Relaxed structures from a DFT study of Al on Ga's site near the interface of amorphous Al2O3 on amorphous InGa3Zn2O8

They can include metastable forms and reference structures, such as a clean host or a free molecule. Learned potentials proposed many of the starting structures, and made any amorphous part.

A periodic cell (Al53Ga29In10O158Zn20), relaxed in r2SCAN:
270
Lattice="11 0 0 0 11 0 0 0 25.3497" pbc="T T T"
Ga 8.356 3.907 0.231
O 7.856 9.374 0.228
O 0.273 9.903 0.283
In 2.505 3.9 0.432
Zn 7.554 0.328 0.718
Zn 3.594 0.676 0.682
O 5.605 7.194 0.747
Ga 9.575 9.087 0.93
Ga 5.532 5.233 0.962
Ga 3.424 7.338 1.005
O 5.777 3.189 1.208
O 3.674 5.467 1.158
O 8.935 5.464 1.165
O 1.501 7.724 1.197
In 10.969 6.188 1.252
O 8.965 2.822 1.615
O 2.977 2.288 1.677
Zn 10.912 2.866 1.695
O 3.279 10.101 1.728
O 0.346 0.985 1.763
Zn 1.428 9.701 1.904
O 8.97 10.551 2.14
O 6.262 0.35 2.185
O 0.769 4.462 2.329
O 9.853 7.795 2.332
Ga 6.026 2.094 2.622
O 5.992 5.503 2.804
Zn 8.288 6.401 2.776
O 3.91 7.816 2.783
O 7.245 7.993 3.12
Ga 10.275 0.376 3.161
Zn 8.68 3.676 3.28
Ga 5.604 7.283 3.327
Ga 2.808 2.008 3.459
Ga 3.833 9.857 3.451
In 7.273 10.011 3.478
O 0.364 9.829 3.603
O 4.633 2.538 3.867
O 7.266 2.452 3.947
Zn 4.757 4.574 3.909
O 0.932 6.716 3.881
Ga 10.693 8.071 3.969
O 2.845 0.34 4.131
Ga 1.25 4.809 4.081
O 9.997 1.858 4.28
O 8.709 5.237 4.315
Zn 2.78 7.134 4.332
O 5.401 9.764 4.397
O 1.739 2.943 4.582
O 3.09 5.207 4.678
O 8.65 10.68 4.933
O 2.933 8.913 5.044
Zn 1.584 10.345 5.134
Ga 8.3 1.523 5.214
O 5.134 7.218 5.16
Ga 5.478 2.45 5.565
O 5.891 4.261 5.626
O 10.022 8.001 5.649
O 0.509 4.694 5.83
Zn 10.699 2.898 5.865
Ga 4.604 8.851 5.977
O 6.641 1.142 6.113
In 7.801 4.983 6.224
Zn 4.791 5.857 6.413
O 8.751 2.859 6.507
In 2.431 3.859 6.533
Zn 10.736 6.323 6.595
O 4.037 2.434 6.737
In 9.121 9.581 6.707
O 0.528 10.291 6.692
O 4.529 10.446 6.994
O 7.084 9.166 7.211
O 0.95 2.445 7.441
Ga 6.305 10.813 7.392
O 9.182 5.736 7.498
O 1.329 7.051 7.466
O 3.627 5.092 7.749
O 6.303 6.015 7.652
Zn 1.499 0.57 7.769
O 4.204 8.047 7.793
Ga 0.842 8.739 7.772
O 8.846 0.25 8.097
Ga 4.437 1.924 8.452
In 8.04 2.216 8.495
O 10.114 8.868 8.508
O 6.12 1.172 8.702
Zn 2.873 6.703 8.709
Ga 3.854 9.788 8.675
In 6.176 7.828 8.778
O 3.144 0.741 8.896
Ga 5.443 4.835 8.945
O 2.016 9.551 8.88
O 7.124 4.001 9.077
Ga 0.369 2.731 9.21
Zn 8.768 5.136 9.266
O 9.655 3.23 9.539
O 5.483 9.711 9.628
O 0.244 0.87 9.716
O 4.5 3.3 9.662
O 1.612 3.953 9.819
Ga 9.588 10.921 9.806
O 4.852 6.305 9.965
O 7.777 7.338 9.986
Ga 9.502 7.921 9.952
Zn 1.908 0.048 10.366
O 10.045 6.235 10.397
Zn 6.298 0.245 10.567
O 8.207 1.008 10.568
O 2.071 6.933 10.603
Ga 3.082 3.351 10.823
O 9.792 9.483 11.046
In 0.735 5.388 11.187
O 2.985 9.794 11.308
O 2.456 1.747 11.501
In 9.162 2.602 11.672
Zn 7.875 6.321 11.744
Ga 4.458 6.371 11.771
Ga 2.174 8.286 11.879
O 3.543 4.679 12.038
O 5.31 1.025 12.055
O 0.005 3.536 12.061
O 8.201 4.46 12.129
O 6.101 6.909 12.413
Zn 3.672 0.155 12.515
O 10.297 1.061 12.792
Ga 1.071 1.548 12.767
Al 9.873 9.074 12.821
O 8.55 7.88 12.942
O 3.489 7.48 12.957
O 0.575 8.331 12.963
O 0.677 5.651 13.29
Ga 6.19 1.863 13.396
O 1.961 0.047 13.483
Ga 6.782 8.248 13.53
O 8.035 2.103 13.61
O 5.994 3.675 13.668
Al 0.166 4.066 13.838
Zn 4.11 4.126 13.763
Al 7.835 4.094 13.819
O 6.584 10.042 13.765
O 1.391 2.79 14.026
Al 0.716 7.074 14.262
O 9.725 9.993 14.338
Ga 9.462 0.922 14.547
O 9.543 4.022 14.578
O 7.514 5.617 14.776
Al 3.763 7.516 14.793
O 4.217 5.717 14.997
O 5.545 1.367 15.117
O 5.788 7.626 15.076
O 3.392 9.312 15.081
Al 2.027 10.485 15.127
O 2.111 6.837 15.26
O 10.349 7.289 15.318
Al 6.503 10.845 15.303
O 3.326 3.442 15.51
Al 5.894 5.802 15.608
Al 8.788 6.502 15.729
Al 1.52 2.518 15.804
O 0.852 4.305 15.849
Al 2.554 5.152 15.843
O 8.113 0.348 15.9
O 10.574 1.903 15.856
Al 9.963 9.018 15.867
O 2.342 0.96 16.032
O 0.682 9.686 16.023
O 8.292 8.238 16.065
Al 4.833 2.707 16.16
Al 9.862 3.566 16.361
O 5.861 4.14 16.471
O 5.769 9.817 16.507
Al 6.62 8.227 16.726
Al 4.103 9.369 16.725
O 8.161 2.87 16.935
O 9.05 5.186 16.92
O 4.123 7.657 17.012
O 6.754 6.388 17.159
Al 7.383 4.423 17.353
Al 8.061 1.208 17.46
O 2.657 5.315 17.591
O 2.95 10.202 17.641
O 4.398 1.956 17.656
O 1.638 2.585 17.755
Al 1.185 9.636 17.762
Al 2.77 1.034 17.907
Al 2.947 6.987 18.14
O 10.289 9.136 18.14
O 10.413 3.483 18.18
O 1.487 7.968 18.212
O 6.63 0.628 18.32
Al 1.287 4.351 18.338
O 9.455 0.831 18.483
Al 0.018 1.82 18.528
O 6.936 8.556 18.452
O 0.994 0.235 18.576
O 0.216 5.745 18.588
Al 9.557 5.072 18.944
Al 7.339 6.851 18.918
Al 10.843 7.457 18.947
O 7.601 4.788 19.073
O 9.085 6.878 19.069
Al 5.229 1.573 19.206
Al 6.471 10.079 19.373
Al 9.546 10.263 19.354
O 3.49 0.952 19.663
O 4.82 9.366 19.656
O 3.546 6.81 19.772
O 6.051 2.928 20.128
O 1.977 4.255 20.066
O 6.051 6.455 20.078
O 0.566 1.918 20.243
O 8.047 10.085 20.23
Al 1.08 0.169 20.475
Al 6.236 4.716 20.52
O 5.807 0.479 20.618
Al 4.996 7.842 20.638
O 2.196 9.757 20.592
O 9.872 4.714 20.671
O 0.275 7.516 20.672
Al 3.874 10.49 20.673
Al 3.027 5.508 20.82
O 10.529 10.351 20.782
Al 1.393 3.047 21.249
O 4.457 4.619 21.391
Al 6.654 1.834 21.483
Al 0.124 5.848 21.53
Al 1.815 8.164 21.534
O 6.338 8.579 21.629
O 1.881 6.258 21.927
O 3.677 8.199 21.888
Al 7.693 9.574 21.895
O 8.335 2.354 21.977
O 7.271 4.893 22.03
Al 8.959 4.225 22.146
O 1.101 0.421 22.275
O 2.773 2.462 22.255
O 0.489 3.986 22.4
O 4.006 10.94 22.484
Al 10.715 10.193 22.595
Al 4.213 3.412 22.668
O 9.185 9.066 22.723
O 5.705 2.474 22.847
O 9.858 6.049 22.763
O 7.187 0.104 22.856
Al 2.572 0.836 23.049
O 0.904 8.841 23.04
Al 6.65 5.772 23.45
Al 8.521 1.362 23.465
O 5.073 6.39 23.455
Al 4.284 7.912 23.491
Al 5.46 10.806 23.534
Al 9.317 7.483 23.554
O 10.027 0.486 23.88
O 9.316 3.784 23.948
Al 0.082 3.977 24.078
O 7.65 7.116 24.054
O 5.448 9.147 24.159
O 4.097 3.497 24.43
O 2.952 8.019 24.643
O 2.151 0.563 24.703
Al 5.754 2.606 24.772
O 6.687 4.582 24.832
Al 1.124 8.395 24.786
O 5.166 0.874 24.904
O 7.58 1.921 24.871
O 0.962 5.176 25.005
O 10.335 7.708 24.995
O 0.552 2.605 25.092
Al 6.643 8.198 25.079
Al 0.441 0.759 25.237

A periodic cell (Al53Ga29In10O158Zn20), relaxed in r2SCAN:
270
Lattice="11 0 0 0 11 0 0 0 25.3497" pbc="T T T"
Ga 8.351 3.916 0.212
O 7.853 9.374 0.235
O 0.273 9.91 0.289
In 2.496 3.907 0.43
Zn 7.556 0.322 0.706
Zn 3.572 0.705 0.681
O 5.619 7.207 0.773
Ga 5.532 5.231 0.936
Ga 9.578 9.091 0.933
Ga 3.421 7.346 0.984
O 3.676 5.479 1.145
O 5.773 3.192 1.189
O 8.941 5.473 1.159
In 10.975 6.194 1.246
O 1.504 7.733 1.191
O 8.966 2.838 1.598
O 2.974 2.31 1.694
Zn 10.917 2.87 1.706
O 3.287 10.14 1.748
O 0.36 0.99 1.756
Zn 1.444 9.71 1.902
O 9.001 10.555 2.14
O 6.295 0.365 2.196
O 0.767 4.474 2.345
O 9.891 7.811 2.353
Ga 6.068 2.115 2.605
O 6.034 5.502 2.769
Zn 8.323 6.444 2.764
O 3.929 7.842 2.754
O 7.272 8.025 3.094
Ga 10.318 0.364 3.166
Zn 8.685 3.755 3.231
Ga 5.634 7.295 3.231
Ga 2.849 2.022 3.478
Ga 3.868 9.891 3.458
In 7.321 10.033 3.49
O 0.421 9.842 3.638
O 7.319 2.494 3.921
O 4.681 2.568 3.86
Zn 4.816 4.606 3.91
O 0.989 6.735 3.89
Ga 10.748 8.081 3.986
Ga 1.288 4.834 4.087
O 2.887 0.361 4.173
O 10.085 1.867 4.263
O 8.776 5.289 4.297
Zn 2.847 7.134 4.3
O 5.444 9.79 4.402
O 1.777 2.962 4.599
O 3.141 5.211 4.661
O 8.736 10.692 4.926
O 2.988 8.908 5.035
O 5.189 7.219 5.096
Ga 8.399 1.559 5.162
Zn 1.646 10.33 5.188
Ga 5.578 2.496 5.53
O 5.995 4.301 5.62
O 10.142 8.04 5.698
Zn 10.811 2.919 5.845
O 0.602 4.745 5.863
Ga 4.651 8.829 5.946
O 6.729 1.156 6.025
In 7.922 5.025 6.223
O 8.838 2.913 6.447
Zn 4.934 5.9 6.409
In 2.536 3.875 6.515
O 4.149 2.439 6.722
Zn 10.881 6.383 6.667
In 9.294 9.633 6.737
O 0.758 10.253 6.849
O 4.621 10.428 6.978
O 7.269 9.228 7.307
Ga 6.397 10.824 7.258
O 1.06 2.484 7.44
O 9.289 5.795 7.505
O 3.769 5.085 7.715
O 6.445 6.074 7.653
O 1.405 7.092 7.667
O 4.337 8.045 7.763
Zn 1.601 0.636 7.879
O 9.161 0.372 7.977
Ga 0.992 8.789 8.041
Ga 4.575 1.921 8.424
In 8.19 2.232 8.422
O 6.262 1.152 8.609
Zn 3.06 6.692 8.719
O 10.22 9.005 8.698
Ga 3.993 9.76 8.665
In 6.341 7.839 8.838
O 3.307 0.715 8.901
Ga 5.565 4.828 8.911
O 7.25 4.014 9.013
Ga 0.474 2.756 9.215
O 2.224 9.47 9.2
Zn 8.935 5.179 9.268
O 9.761 3.273 9.509
O 0.487 0.898 9.723
O 4.618 3.28 9.657
O 5.552 9.658 9.715
Ga 9.846 10.913 9.703
O 1.714 3.987 9.809
O 4.932 6.277 9.906
O 7.922 7.471 10.173
Ga 9.667 8.025 10.219
Zn 6.523 0.239 10.419
O 8.375 0.99 10.409
O 10.235 6.293 10.38
Zn 2.347 0.135 10.559
O 2.378 6.908 10.738
Ga 3.182 3.334 10.799
In 0.888 5.392 11.188
O 10.074 9.641 11.164
O 2.499 1.815 11.556
In 9.122 2.61 11.599
Ga 4.323 6.374 11.688
O 3.219 9.832 11.658
Zn 7.795 6.267 11.796
O 5.535 0.869 11.949
O 10.99 3.487 12.041
O 3.492 4.671 12.03
Ga 2.297 8.316 11.995
O 8.078 4.378 12.079
O 5.987 6.953 12.278
O 10.222 0.981 12.648
Zn 4.766 10.181 12.607
Ga 1.004 1.667 12.65
Al 10.71 10.077 12.838
O 0.696 8.422 12.973
O 3.53 7.445 13.071
O 0.647 5.666 13.239
Ga 6.121 1.833 13.341
O 1.27 10.886 13.419
O 8.361 7.22 13.492
O 7.99 2.095 13.611
O 5.864 3.603 13.578
Ga 6.695 7.983 13.647
Al 7.705 4.036 13.794
Al 0.111 4.097 13.827
Zn 4.006 4.101 13.775
O 6.289 9.843 13.767
O 1.314 2.785 14.003
Al 0.659 7.111 14.2
O 9.634 10.081 14.267
O 9.454 4.151 14.49
Ga 9.321 0.976 14.577
O 7.246 5.367 14.911
Al 3.66 7.471 14.894
O 3.264 9.349 15.025
Al 1.83 10.454 15.049
O 5.44 1.311 15.053
O 4.076 5.645 15.05
O 5.654 7.529 15.143
Al 8.7 6.484 15.262
O 1.997 6.811 15.257
O 10.317 7.295 15.262
Al 6.371 10.795 15.307
O 3.205 3.389 15.516
Al 5.701 5.723 15.745
Al 9.831 8.97 15.682
O 10.447 1.963 15.77
Al 1.419 2.495 15.772
O 0.73 4.298 15.782
Al 2.423 5.125 15.835
O 7.97 0.332 15.871
O 2.198 0.913 15.946
O 8.182 8.218 15.972
O 0.519 9.661 16.019
Al 4.715 2.652 16.157
Al 9.787 3.67 16.312
O 5.655 9.762 16.503
O 5.705 4.065 16.583
Al 6.567 8.181 16.733
Al 3.964 9.383 16.689
O 8.969 5.272 16.799
O 8.099 2.894 16.855
O 3.922 7.657 16.928
O 6.565 6.37 17.234
Al 7.342 4.476 17.259
Al 7.971 1.241 17.428
O 4.278 1.847 17.621
O 2.535 5.293 17.578
O 2.815 10.183 17.631
O 1.534 2.568 17.712
Al 1.028 9.617 17.761
Al 2.642 0.993 17.893
O 10.333 3.511 18.147
Al 2.817 6.972 18.121
O 1.381 7.957 18.217
O 6.551 0.634 18.294
O 10.231 9.145 18.275
Al 1.2 4.34 18.371
O 6.891 8.556 18.444
O 9.364 0.858 18.461
Al 10.923 1.84 18.529
O 0.898 0.247 18.566
O 0.151 5.742 18.657
Al 9.477 5.079 18.948
Al 7.276 6.836 18.911
O 7.559 4.764 19.026
Al 10.745 7.469 18.984
O 9.008 6.866 19.116
Al 5.132 1.559 19.189
Al 6.407 10.081 19.352
Al 9.475 10.306 19.384
O 4.758 9.359 19.634
O 3.382 0.94 19.67
O 3.501 6.794 19.723
O 5.978 2.913 20.111
O 1.959 4.226 20.054
O 6.008 6.444 20.089
O 0.507 1.94 20.232
O 7.969 10.11 20.235
Al 1.03 0.185 20.469
Al 6.199 4.7 20.489
O 5.722 0.473 20.597
Al 4.945 7.833 20.611
O 2.125 9.75 20.595
O 9.815 4.692 20.678
O 0.197 7.528 20.707
Al 3.809 10.476 20.666
Al 2.991 5.503 20.795
O 10.453 10.424 20.812
Al 1.37 3.034 21.249
O 4.421 4.629 21.391
Al 6.597 1.816 21.46
Al 0.072 5.838 21.52
Al 1.754 8.159 21.529
O 6.276 8.575 21.626
O 1.838 6.253 21.893
O 3.631 8.177 21.866
Al 7.643 9.561 21.89
O 8.284 2.339 21.958
O 7.228 4.879 22.015
Al 8.905 4.192 22.134
O 1.072 0.444 22.272
O 2.755 2.462 22.256
O 0.479 3.989 22.393
O 3.966 10.918 22.484
Al 10.677 10.211 22.6
Al 4.187 3.42 22.664
O 9.144 9.07 22.721
O 7.143 0.101 22.841
O 5.671 2.466 22.838
O 9.838 6.039 22.784
Al 2.549 0.837 23.045
O 0.87 8.858 23.044
Al 8.486 1.355 23.45
Al 6.63 5.782 23.429
O 5.052 6.397 23.487
Al 4.269 7.923 23.465
Al 5.425 10.804 23.529
Al 9.304 7.488 23.55
O 9.996 0.489 23.887
O 9.296 3.76 23.928
O 7.631 7.123 24.042
Al 0.064 3.985 24.065
O 5.433 9.148 24.159
O 4.085 3.503 24.43
O 2.942 8.038 24.63
O 2.136 0.573 24.703
Al 5.737 2.596 24.758
O 6.687 4.593 24.816
Al 1.112 8.411 24.781
O 5.142 0.872 24.901
O 7.557 1.914 24.862
O 0.952 5.179 25.001
O 10.32 7.718 25
O 0.538 2.618 25.092
Al 6.635 8.204 25.074
Al 0.427 0.77 25.236

A periodic cell (Al53Ga29In10O158Zn20, charge -1, net moment 1 μB), relaxed in r2SCAN:
270
Lattice="11 0 0 0 11 0 0 0 25.3497" pbc="T T T"
Ga 8.351 3.933 0.206
O 7.856 9.38 0.212
O 0.275 9.91 0.275
In 2.489 3.908 0.442
Zn 7.575 0.333 0.713
Zn 3.572 0.696 0.685
O 5.589 7.204 0.712
Ga 5.526 5.236 0.937
Ga 9.577 9.093 0.924
Ga 3.437 7.355 0.976
O 3.671 5.481 1.137
O 8.947 5.489 1.133
O 5.769 3.2 1.182
O 1.513 7.738 1.179
In 10.989 6.197 1.255
O 8.965 2.847 1.58
O 2.976 2.3 1.688
Zn 10.912 2.857 1.714
O 3.289 10.118 1.73
O 0.354 0.978 1.758
Zn 1.437 9.714 1.902
O 8.999 10.562 2.118
O 6.291 0.369 2.185
O 0.79 4.459 2.322
O 9.888 7.816 2.338
Ga 6.065 2.12 2.601
Zn 8.316 6.446 2.744
O 6.031 5.52 2.761
O 3.941 7.834 2.754
O 7.264 8.037 3.044
Ga 10.304 0.358 3.181
Zn 8.709 3.744 3.236
Ga 5.639 7.303 3.28
Ga 3.867 9.876 3.447
Ga 2.852 2.017 3.477
In 7.319 10.041 3.489
O 0.42 9.837 3.634
O 0.976 6.724 3.84
O 7.321 2.506 3.903
O 4.68 2.569 3.855
Zn 4.819 4.609 3.911
Ga 10.739 8.075 3.98
Ga 1.291 4.823 4.075
O 2.886 0.347 4.155
O 10.075 1.905 4.232
O 8.778 5.301 4.275
Zn 2.825 7.132 4.284
O 5.443 9.767 4.39
O 1.779 2.961 4.592
O 3.138 5.221 4.646
O 8.773 10.708 4.889
O 2.989 8.895 5.029
O 5.217 7.215 5.125
Ga 8.395 1.571 5.151
Zn 1.648 10.323 5.188
Ga 5.57 2.496 5.533
O 5.993 4.302 5.609
O 10.139 8.032 5.691
Zn 10.803 2.923 5.846
O 0.597 4.751 5.846
O 6.72 1.134 5.982
Ga 4.647 8.824 5.955
In 7.929 5.038 6.206
O 8.824 2.923 6.438
Zn 4.94 5.885 6.426
In 2.529 3.881 6.52
O 4.141 2.435 6.72
Zn 10.884 6.385 6.672
In 9.305 9.642 6.731
O 0.764 10.244 6.853
O 4.621 10.426 6.978
Ga 6.401 10.826 7.246
O 7.273 9.229 7.295
O 1.051 2.487 7.432
O 9.292 5.793 7.507
O 3.768 5.08 7.725
O 6.456 6.06 7.666
O 1.403 7.088 7.682
O 4.338 8.044 7.768
Zn 1.606 0.643 7.866
O 9.169 0.384 7.969
Ga 0.994 8.787 8.059
Ga 4.574 1.923 8.425
In 8.195 2.244 8.423
O 6.267 1.156 8.593
Zn 3.065 6.69 8.722
O 10.219 9.014 8.713
Ga 3.995 9.761 8.672
In 6.35 7.843 8.835
O 3.307 0.712 8.903
Ga 5.579 4.825 8.935
O 7.261 4.014 9.076
Ga 0.477 2.753 9.211
O 2.229 9.459 9.221
Zn 8.937 5.183 9.27
O 9.768 3.28 9.517
O 0.493 0.898 9.732
O 4.622 3.274 9.669
O 5.549 9.658 9.73
Ga 9.851 10.91 9.697
O 1.716 3.982 9.818
O 4.931 6.281 9.913
O 7.916 7.49 10.197
Ga 9.666 8.034 10.235
Zn 6.536 0.24 10.405
O 8.382 0.988 10.412
O 10.225 6.296 10.4
Zn 2.334 0.135 10.558
Ga 3.182 3.327 10.804
O 2.385 6.908 10.755
In 0.886 5.393 11.186
O 10.083 9.646 11.182
O 2.503 1.811 11.576
In 9.114 2.616 11.59
Ga 4.311 6.376 11.689
O 3.212 9.845 11.679
Zn 7.794 6.26 11.791
O 5.554 0.876 11.947
O 3.49 4.668 12.037
Ga 2.297 8.323 12.001
O 10.984 3.486 12.053
O 8.078 4.379 12.109
O 5.981 6.932 12.295
Zn 4.79 10.183 12.573
O 10.211 0.988 12.677
Ga 0.998 1.671 12.653
Al 10.711 10.079 12.849
O 0.701 8.426 12.995
O 3.527 7.448 13.083
O 0.655 5.663 13.249
Ga 6.123 1.837 13.345
O 1.263 10.892 13.436
O 8.353 7.201 13.513
O 7.988 2.102 13.637
O 5.863 3.603 13.609
Ga 6.69 7.974 13.647
Al 7.707 4.031 13.816
Al 0.107 4.097 13.826
Zn 4.003 4.102 13.777
O 6.293 9.835 13.768
O 1.304 2.784 14.016
Al 0.665 7.108 14.208
O 9.634 10.075 14.279
O 9.459 4.161 14.511
Ga 9.326 0.977 14.577
Al 3.658 7.471 14.899
O 7.252 5.35 14.952
O 3.261 9.345 15.042
O 5.438 1.306 15.059
O 4.074 5.643 15.061
Al 1.831 10.452 15.055
O 5.657 7.524 15.154
Al 8.704 6.479 15.27
O 1.997 6.809 15.273
O 10.322 7.29 15.273
Al 6.371 10.79 15.305
O 3.204 3.386 15.522
Al 9.834 8.965 15.688
O 10.447 1.961 15.788
Al 1.417 2.493 15.779
O 0.733 4.295 15.807
Al 2.425 5.121 15.843
Al 5.696 5.721 15.759
O 7.969 0.328 15.875
O 2.197 0.91 15.956
O 8.189 8.213 15.99
O 0.521 9.659 16.028
Al 4.716 2.65 16.158
Al 9.792 3.669 16.322
O 5.659 9.76 16.506
O 5.695 4.065 16.603
Al 6.57 8.18 16.739
Al 3.967 9.381 16.7
O 8.977 5.272 16.825
O 8.098 2.895 16.86
O 3.928 7.655 16.941
O 6.563 6.37 17.246
Al 7.34 4.478 17.258
Al 7.969 1.24 17.427
O 4.279 1.842 17.622
O 2.54 5.29 17.587
O 2.817 10.181 17.641
O 1.536 2.566 17.72
Al 1.031 9.616 17.767
Al 2.642 0.992 17.894
Al 2.817 6.97 18.124
O 10.336 3.509 18.154
O 1.382 7.956 18.223
O 6.552 0.632 18.297
O 10.233 9.145 18.281
Al 1.195 4.34 18.365
O 9.364 0.86 18.46
Al 10.924 1.839 18.528
O 6.891 8.556 18.451
O 0.896 0.247 18.568
O 0.148 5.746 18.648
Al 9.475 5.082 18.94
Al 7.275 6.835 18.918
O 7.557 4.764 19.029
Al 10.744 7.469 18.986
O 9.007 6.869 19.124
Al 5.133 1.554 19.189
Al 6.406 10.077 19.36
Al 9.478 10.31 19.383
O 4.75 9.359 19.624
O 3.379 0.94 19.673
O 3.499 6.794 19.727
O 5.982 2.905 20.107
O 1.948 4.231 20.054
O 6.003 6.44 20.091
O 0.503 1.94 20.233
O 7.973 10.122 20.233
Al 1.029 0.188 20.47
Al 6.197 4.694 20.485
O 5.719 0.468 20.595
Al 4.943 7.834 20.606
O 2.118 9.75 20.588
O 9.819 4.692 20.671
O 0.199 7.524 20.707
Al 3.804 10.471 20.665
Al 2.989 5.501 20.794
O 10.453 10.426 20.813
Al 1.365 3.036 21.248
O 4.416 4.614 21.374
Al 6.599 1.809 21.46
Al 0.074 5.835 21.521
Al 1.754 8.161 21.528
O 6.282 8.588 21.597
O 8.285 2.341 21.95
O 1.842 6.255 21.894
O 3.631 8.197 21.857
Al 7.646 9.57 21.887
O 7.229 4.877 22.007
Al 8.906 4.195 22.127
O 1.073 0.446 22.27
O 2.75 2.465 22.253
O 0.476 3.993 22.392
O 3.962 10.924 22.478
Al 10.676 10.214 22.602
Al 4.184 3.42 22.662
O 9.144 9.071 22.715
O 7.14 0.111 22.829
O 5.668 2.466 22.831
O 9.83 6.039 22.774
Al 2.548 0.842 23.046
O 0.871 8.86 23.037
Al 8.488 1.368 23.448
Al 6.626 5.783 23.417
O 5.048 6.396 23.42
Al 9.302 7.488 23.547
Al 4.269 7.924 23.454
Al 5.423 10.813 23.522
O 9.993 0.492 23.88
O 9.295 3.753 23.917
O 7.625 7.128 24.025
Al 0.062 3.98 24.067
O 5.437 9.152 24.134
O 4.08 3.508 24.424
O 2.944 8.036 24.615
O 2.135 0.573 24.701
Al 5.732 2.6 24.757
O 6.683 4.6 24.806
Al 1.115 8.411 24.777
O 5.131 0.878 24.891
O 7.548 1.915 24.854
O 0.948 5.179 24.993
O 10.324 7.718 24.988
O 0.534 2.611 25.088
Al 6.635 8.213 25.061
Al 0.428 0.768 25.241
